Computed values

Q: What does r²SCAN give for GaAl₃N₃As in Cm, #8?
A: The formation energy is -0.79 eV per atom.

Q: What does WC give for Mg₅Hg₃S₈ in P3m1, #156 (remark: doubtful: it includes the strain energy of another functional's geometry)?
A: The formation energy is -1.03 eV per atom.

Q: What does GGA-PBEsol give for Zn₃TeN₄ in I4̄2m, #121?
A: The formation energy is 0.18 eV per atom.

Q: What does r²SCAN give for SrNi₂Sb₂ in P3̄m1, #164?
A: The formation energy is -0.45 eV per atom.

Q: What does PET-MAD-S 1.6 (machine-learned potential) give for NaZnSb in P6̄m2, #187?
A: The formation energy is -0.39 eV per atom.

Q: What does HSE give for Au₂HgSiS₄ in I4̄2m, #121?
A: The formation energy is -0.24 eV per atom.

Q: What does r²SCAN give for V₃C₂Si in P6₃/mmc, #194?
A: The formation energy is -0.60 eV per atom.

Q: What does HSE give for V₆AlZn in Amm2, #38 (remark: doubtful: it includes the strain energy of another functional's geometry)?
A: The formation energy is -0.10 eV per atom.

Task: estimate the r²SCAN result for MoNiCu in I4mm, #107.
Answer: formation energy 0.10 eV per atom

Task: estimate the WC result for CdAu₂Sn in Pm, #6 (remark: doubtful: it includes the strain energy of another functional's geometry).
Answer: formation energy -0.14 eV per atom

Q: What does SevenNet-l3i5 (machine-learned potential) give for BaCuTe2 in I-4m2?
A: The formation energy is -0.90 eV per atom.

Task: estimate the HSE result for scheelite-type LuVO4 in I41/a.
Answer: formation energy -3.07 eV per atom

Q: What does HSE give for MgCdO₂ in C2/c, #15 (remark: doubtful: it includes the strain energy of another functional's geometry)?
A: The formation energy is -1.70 eV per atom.

Task: estimate the RPA@r²SCAN result for Ti₂GeN in R3̄m, #166.
Answer: formation energy -1.11 eV per atom

Q: What does GGA-PBEsol give for FePb₂ in P4₂/mnm, #136 (remark: not the ground state)?
A: The formation energy is 0.41 eV per atom.

Q: What does rVV10 give for Y2H2SeS3 in Pm?
A: The formation energy is -1.40 eV per atom.